Computed values

With ωB97M-V//r2SCAN+rVV10, we obtain for the reaction [C2H3O2]* + Hf(NEtMe)4 → NEtMe* + [C2H3O2]Hf(NEtMe)3 (Hf(NEtMe)4 = tetrakis(ethylmethylamido)hafnium) at a full inhibitor layer of acetic acid (bound by AcOH + NH2* → C2H3O2* + NH3; 4.3 per nm²), less one molecule per cell, on NH2/NH-terminated amorphous Si3N4 (4.3 NH2/nm², 4.3 NH/nm²) (surface cell area 1.16 nm²) (remark: not checked against measurements; from a constrained structure, not a true saddle; its edge-sharing tetrahedra may be unusually reactive; one patch of a glass that a learned potential made; the slab has a lower form) an ETS relative to the separated reactants of 0.67 eV.
Calculations on gas-phase silyl group transfer between Si(CH3)4 and SiH4 producing CH3Si(CH3)2SiH3 and CH4 with r2SCAN-D4//ωB97X-D3(BJ) (remark: not checked against measurements) yield an enthalpy barrier at 298 K with respect to the free reactants on the singlet potential energy surface of 303.0 kJ/mol.
With r2SCAN+rVV10, we obtain for a neutral Mg atom on Ga's site in GaN(11-20) clean surface (1.14 nm² supercell) a Bader charge of the Mg atom (in the top atomic layer) of 1.70 e, a Bader charge of the Mg atom (in the second atomic layer) of 1.70 e, a Bader charge of the Mg atom (in the third atomic layer) of 1.69 e, a Bader charge of the Mg atom (in the fourth atomic layer) of 1.69 e and a Bader charge of the Mg atom (in the fifth atomic layer) of 1.69 e.
Calculations on N diffusion along the Σ5 (310)[001] symmetric tilt grain boundary in bcc Mo with r2SCAN (remark: this method missed its lab check) yield a diffusion activation energy along [001], including any defect formation of 1.20 eV, a diffusion activation energy along [1-30], including any defect formation of 1.24 eV, an activation energy in the easiest direction minus the bulk value of 0.41 eV and an activation energy in the easiest direction minus the bulk value, plus the segregation energy of -1.47 eV.
Calculations on adsorbed BH2F on W(110) with rev-vdW-DF2 (remark: this method missed its lab check on binding energies) yield a harmonic Gibbs free energy of adsorption at 10 Pa and 200 °C of -0.99 eV, a harmonic Gibbs free energy of adsorption at 10 Pa and 300 °C of -0.73 eV and a harmonic Gibbs free energy of adsorption at 10 Pa and 400 °C of -0.48 eV.
With B3LYP-D4/C-PCM with no outer waters, we obtain for [Mn(NH3)3(OH)(H2O)]⁺ in aqueous solution (trigonal bipyramidal, sextet) a shortest bond length from Mn to ammonia of 2.223 Å, a longest bond length from Mn to ammonia of 2.270 Å, a length of the Mn–O(H) bond of 2.008 Å and a r(Mn–O_water) of 2.369 Å.
With r2SCAN+rVV10//rev-vdW-DF2, we obtain for the formation of TaNCl* and HCl* from TaNCl2* and H* on the nitrogen-terminated (10-11) facet of ε-TaN (remark: the same calculation in rev-vdW-DF2 missed its lab check; only an estimate, as no saddle converged; a reactant or product has no intact minimum) a barrier height from the separately adsorbed reactants of 4.19 eV.
Calculations on the reaction O-[C4H12NSi]* + AlMe2(OiPr) → O-AlMe(OiPr)* + [C4H12NSi]Me (AlMe2(OiPr) = isopropoxodimethylaluminium) at a full inhibitor layer of bis(dimethylamino)dimethylsilane (bound by SiMe2(NMe2)2 + H* → SiC4H12N* + C2H7N; 1.8 per nm²), less one molecule per cell, on amorphous Al2O3 film surface with an areal OH density of 7.2/nm² (in-plane cell area 1.11 nm², pressure of the gas 10 Pa) with transition-state theory on ωB97M-V//r2SCAN+rVV10 (remark: not checked against measurements; from a constrained structure, not a true saddle; one patch of a glass that a learned potential made; other bonds change too; the slab has a lower form; with estimated vibrations) yield a log k (base 10, k in s⁻¹) for the surface reaction from the adsorbed state at 250 °C of -3.4.
Calculations on Cd segregated at the Σ7 (321)[-111] symmetric tilt grain boundary in fcc Al (solute coverage of one atom per 1.19 nm²) with r2SCAN (remark: not checked against measurements) yield a surface segregation energy from a substitutional site in bulk Al, solute left at its as-cleaved site (negative if bound) of -0.61 eV.
Calculations on bis(cyclopentadienyl)ruthenium adsorbed on a full inhibitor layer of bis(dimethylamino)dimethylsilane (bound by SiMe2(NMe2)2 → SiC6H17N2* + ½ H2; 1.9 per nm²), less one molecule per cell, on clean (0001) surface of ruthenium (surface cell area 1.57 nm²) with r2SCAN+rVV10 (remark: not checked against measurements; it binds more strongly between the inhibitors) yield a molecular E_ads, negative for exothermic adsorption of -1.05 eV.
Calculations on gaseous ZrHCl3 (name: trichlorohydridozirconium) with binary-encounter-Bethe (BEB) theory on Hartree-Fock orbitals with an ωB97M-V threshold (remark: not checked against measurements; Hartree-Fock's electronic state may differ from DFT's) yield a total electron-impact ionization cross section at 100 eV of 12.5 Å², a total electron-impact ionization cross section at 200 eV of 9.80 Å², a total electron-impact ionization cross section at 500 eV of 5.67 Å² and a total electron-impact ionization cross section at 1000 eV of 3.42 Å².
Calculations on Sc-substituted polar orthorhombic ZrO2 with Sc on 6.25% of cation sites and 1.56% of the O sites vacant to compensate it (one Zr30Sc2O63 quasi-random supercell as a single-domain (001) film, equibiaxial strain of -3%, Voigt axes set with 1 on the long axis and 3 on the polarization vector counted from the fluorite structure) with LDA (remark: not checked against measurements) yield an elastic modulus C11 of 447 GPa, an elastic modulus C22 of 390 GPa, an elastic modulus C33 of 434 GPa, an elastic modulus C23 of 168 GPa, an elastic modulus C13 of 157 GPa and an elastic modulus C12 of 236 GPa.
With CCSD(T)//ωB97X-D3(BJ), we obtain for gaseous SiF(NH2) (name: amidofluorosilicon) (remark: not checked against measurements) a first vertical ionization energy of 9.82 eV and an adiabatic ionisation energy of 9.35 eV.
Calculations on gaseous MnMe(CO)3⁻ (doublet, anion of: tricarbonyl(methyl)manganese) with r2SCAN-D4//ωB97X-D3(BJ) yield a relative electronic energy of the quartet state (doublet = 0) of 0.45 eV.
With r2SCAN, we obtain for interstitial W in rhombohedral YOF (R-3m) (remark: the spin is unsure; a lower state may be missing) an unpaired-spin count for q = +6 of 0.0, an unpaired-spin count for q = +5 of 1, an unpaired-spin count for q = +4 of 2, an unpaired-spin count for q = +3 of 1, an unpaired-spin count for q = +2 of 0.0 and an unpaired-spin count for q = +1 of 1.
Calculations on wurtzite AlN with 25% Y on the cation sublattice, the Y atoms occupying only every other basal plane (σ = 0, Al36Y12N48 supercell, monodomain) with r2SCAN (remark: not checked against measurements) yield a piezoelectric coefficient e33 of 1.39 C m⁻², a piezoelectric coefficient e31 of -0.50 C m⁻², a piezoelectric coefficient e15 of -0.49 C m⁻² and a piezoelectric stress constant e31,f of a clamped thin film of -1.07 C m⁻².
With LC-ωPBE-D3(BJ)/SMD//B3LYP-D4, we obtain for the aqueous cleavage of the Ge-H bond of GeH(GeH3)2-H (a cluster model of germanium) by HF (2 further explicit waters, etchant at 1 mol/L, direct path with no adduct) (remark: this method missed its lab check; the change with temperature is unreliable; ωB97M-V's barriers for Ge and SiGe are far above those from measured etch rates) a log10 of the pseudo-first-order Eyring rate constant per bond in s⁻¹ at 80 °C and 1 mol/L etchant of -11.7.
With r2SCAN, we obtain for an O atom (bonded to 1 In, 1 Ga and 2 Zn; 2.77 Å from the defect) at an O vacancy (charge 0; the missing O was bonded to 1 In and 2 Zn; nearest metals Zn at 1.4 Å, In at 1.7 Å, Zn at 1.8 Å, In at 3.2 Å and Zn at 3.5 Å) in a-InGaZnO4 obtained at a quenching rate of 270 K ps⁻¹ (remark: not checked against measurements; a learned potential made the glass; the structure isn't a minimum in HSE06; with the core hole its sign may differ) an initial-state contribution to the O 1s binding energy shift from the average over O atoms in the defect-free film of 0.46 eV and an initial-state ΔBE(O 1s) vs. the same atom without the defect of 0.11 eV.
With r2SCAN+rVV10 on rescaled rev-vdW-DF2 geometries, we obtain for penetration of atomic boron into the aluminum-terminated (110) surface of Al3Ta (starting at the energetically preferred surface site and ending at the preferred site in the first 2.15 Å below the surface, 1.4 B atoms/nm²) (remark: not checked against measurements; a lower route may have been missed; the saddle leads to a state with a displaced host atom) an overall activation energy (no ZPE) of 0.53 eV.
With a collision-limit estimate on CCSD(T)//PBE0-D3(BJ), we obtain for the gas-phase reaction TeBr2 → TeBr + Br (remark: not checked against measurements; spin-orbit coupling is treated only roughly) a log10(k∞,max/s⁻¹) at 200 °C of -5.8, a log10(k∞,max/s⁻¹) at 300 °C of -2.1 and a log10(k∞,max/s⁻¹) at 400 °C of 0.5.
Calculations on SrSnO3 with the perovskite structure (sp. gr. Pnma, zero external stress) with r2SCAN+rVV10 (remark: not checked against measurements) yield a mean Sr–X distance (X = bonded atom) of 2.672 Å, a shortest bond distance involving strontium of 2.509 Å, an effective number of nearest neighbors around Sr of 8.4, a maximum Sr displacement from the ideal position of 0.16 Å, a mean Sn–X distance (X = bonded atom) of 2.057 Å and a shortest bond distance involving tin of 2.056 Å.
With HSE06, we obtain for a-Ga-Zn-O (Ga:Zn = 5:1) containing an H_i defect (site average) (remark: a learned potential made the glass; not checked against measurements; the RPA puts such levels lower in energy) a depth of the (+1/-1) level below the conduction band edge with only the hydride included in charge state -1 of -0.27 eV.
Calculations on a freestanding (-111)-oriented monoclinic Hf0.5Zr0.5O2 (P21/c) thin film with a thickness of 5 cation layers (alternating Hf/Zr layers, coverage of 4 HF per 44 Å² surface cell on each side) with r2SCAN on r2SCAN+rVV10 geometries (remark: not checked against measurements) yield a surface energy γ (mean of both faces, relative to the crystal and free HF at 0 K) of -1.1 J/m², an energy above the monoclinic bulk (space group P21/c), with HF referenced to the free molecule at 0 K of -308.9 meV per cation and a total-energy change on adsorption per HF added to the pristine slab (negative if stabilizing) of -1.593 eV.
Calculations on the gas-phase ligand-exchange reaction InCl3 + AlH(CH3)2 → InHCl2 + Al(CH3)2Cl with r2SCAN-D4//ωB97X-D3(BJ) (remark: not checked against measurements) yield a molar reaction enthalpy ΔrH at T = 298 K of -87.9 kJ/mol.
With LAK on r2SCAN geometries, we obtain for Si (Fd-3m) with Sn on 1.85% of the Si sites (9.2×10²⁰ cm⁻³) (periodic array of neutral dopants, at the undoped r2SCAN lattice, no spin-orbit coupling) (remark: not checked against measurements) an rms electron–defect scattering matrix element of the dopant multiplied by supercell volume Ω, for q = 1.09 Å⁻¹ at 0.14 eV from the conduction band edge of 8 eV Å³.
Calculations on [In(H2O)6]^3+ + C4H4O5^2- = [In(C4H4O5)(H2O)3]^+ + 3 H2O (aqueous) (ligand, in any protonation state: L-malate) with ωB97M-V/C-PCM//B3LYP-D4 with no outer waters (remark: the same calculation in ωB97M-V/SMD missed its lab check) yield a log₁₀ K_bind (25 °C) of 31.2.
Calculations on a Zn atom (bonded to 5 O; 2.97 Å from the defect) at an O vacancy holding one H (charge +1; as H on metal; the missing O was bonded to 2 In and 2 Zn; nearest metals Zn at 2.0 Å, In at 2.3 Å, Zn at 2.4 Å, In at 2.5 Å and Zn at 2.9 Å) in amorphous In-Ga-Zn-O (In:Ga:Zn = 5:1:6) with r2SCAN (remark: not checked against measurements; a learned potential made the glass; without the cell's charged background, about 0.2 eV higher per unit of positive charge; with the core hole its sign may differ) yield an initial-state contribution to the Zn 1s binding energy shift from the average over Zn atoms in the defect-free film of -0.10 eV and an initial-state ΔBE(Zn 1s) vs. the same atom without the defect of 0.01 eV.
With r2SCAN, we obtain for an O atom (bonded to 2 Ga and 2 Zn; 3.59 Å from the defect) at interstitial H (charge +1; as a hydroxyl; nearest metals Zn at 2.6 Å, Zn at 2.7 Å, Zn at 2.8 Å, Zn at 3.0 Å and Zn at 3.0 Å) in gallium zinc oxide (amorphous, 1 Ga per 5 Zn) (remark: such values missed their lab check; a learned potential made the glass; includes a lasting rearrangement of the glass) a C_Q(¹⁷O) of -1.22 MHz and an EFG tensor asymmetry of 0.88.
With ωB97X-D3(BJ), we obtain for gaseous RuOBr4⁺ (doublet, rearranged, cation of: tetrabromooxoruthenium) a zero-point vibrational energy (ZPVE) of 0.187 eV, a harmonic frequency of the softest vibrational mode of 30 cm⁻¹ and a highest harmonic frequency of 1085 cm⁻¹.
Calculations on SiCl4 adsorbed on hydroxylated wurtzite ZnO(10-10), with 3.0 terminal OH, 3.0 bridging OH and 3.0 H2O per nm² (coverage 0.75 per nm², intact) with RPBE-D3//r2SCAN+rVV10 (remark: not checked against measurements; partly dissociated, with a bond stretched by over 18%; at best metastable, as a reacted form is lower in r2SCAN+rVV10; a bond of the surface opens) yield an adsorbate binding energy Eb (more negative = stronger binding) of -0.18 eV.
Calculations on Cr on Ga's site in beta-Ga2O3 (C2/m) (on the Ga site with 6 O neighbours at a mean 2.00 Å, net spin 2 μB at charge +1 and 3 μB at charge 0) with HSE06 (remark: such energies were too low in their lab check) yield an Eem for electron capture at q = +1 (vertical, if radiative) of 2.03 eV and a vertical excitation energy from the defect level to the CBM, initial charge state 0 of 3.91 eV.
With scalar-relativistic r2SCAN, we obtain for a pair of neutral Ga and Xe atoms in vacuum (lowest-energy electronic state found) a HOMO level at 0.3 Å separation of -1.99 eV, a HOMO level at 0.35 Å separation of -1.93 eV, a HOMO level at 0.4 Å separation of -1.29 eV, a HOMO level at 0.45 Å separation of -3.29 eV, a HOMO level at 0.5 Å separation of -3.89 eV and a HOMO level at 0.6 Å separation of -3.07 eV.